[PBE0-D3(BJ) on r2SCAN+rVV10 geometries] non-crystalline InGaZnO4, reaction Zn-O + HBr → Zn-Br + H-O of one molecule with one Zn-O bond, at one 1.97 Å bond picked for a low product, with the attacked Zn bonded to 4 O, and the leaving O to 2 Zn and 2 In at angles of 84°, 113° and 166° to the bond (remark: a learned potential made the glass): computed HOMO–LUMO gap at Γ of the initial molecule-free cell = 3.34 eV